Pd5AgZn4 [P4/mmm], (101) surface, 11.4 Å film | r2SCAN+rVV10 (remark: doubtful) | workfunction: 4.23 eV
PtAg8 [I4/mmm], (001) surface, 6.0 Å film | HSE | calculated E$_{gap}$: 0.00 eV
PtNiCoCr [Pmmm, orthorhombic] | r²SCAN | density of states within about 0.4 eV of the Fermi energy: 1.080 states/eV per atom | spin polarisation of the electronic states near the Fermi level: 33.50 % | maximum local spin moment: 2.599 μ_B
Pb$_7$S$_3$Se$_4$ (110) [C2/m, monoclinic], 8.3 Å film | GGA-PBEsol | ionization energy: 4.77 eV
InCu$_2$Mg, slab cut parallel to the (110) plane, about 11 Å thick, with Ag for the outermost Cu | r²SCAN | density of states within about 0.2 eV of the Fermi energy: 0.280 states/eV per atom
RbPS$_3$ (110) [Immm, orthorhombic], 16.1 Å film | GGA-PBEsol | surface energy: 0.07 J/m2
Sn$_2$AlPt$_9$ [P4/mmm, tetragonal], neutral Al-on-Sn antisite, 24-atom cell | r2SCAN+rVV10+SOC | density of states within about 0.4 eV of the Fermi energy: 0.432 states/eV per atom
In$_3$CuIr$_2$Mg$_3$ [P-62m, hexagonal] | PET-MAD-S 1.6 (machine-learned potential) | C44: 45.07 GPa | Poisson's ratio from the Hill-averaged bulk and shear moduli: 0.311 | speed of sound (longitudinal, polycrystalline): 4.100 km/s | shear sound speed (polycrystalline): 2.145 km/s | Debye temperature from elastic constants: 273.3 K
Ni$_5$Nb$_3$Sb$_5$ (100) [C2, monoclinic], 4.6 Å film | HISS+SOC | workfunction: 4.56 eV
dreyerite (bismuth vanadate), (100) slab, 7.3 Å film | HSE | calculated minimum direct band gap: 4.468 eV
Al$_3$InN$_4$ (11-20) [R3m, rhombohedral], 8.0 Å film | DFT-LDA (remark: doubtful: it includes the strain energy of another functional's geometry) | surface energy: 1.99 J/m2
VNbO$_5$ [P4/nmm, tetragonal], neutral missing O atom (next to 1 Nb), 28-atom cell | PBEsol+DMFT | largest long-lived d-shell local moment in the paramagnetic state: 0.273 μ_B | largest instantaneous d-shell moment m$_{inst}$: 1.498 μ_B